Task: estimate the PET-OMat-S (machine-learned potential) result for monoclinic Al$_{2}$S$_{3}$ in Cc.
Answer: atomic volume 22 Å³/atom

Task: estimate the MACE-MPA-0 (machine-learned potential) result for hexagonal Mn$_{3}$Ir in P6$_{3}$/mmc.
Answer: atomic volume 12 Å³/atom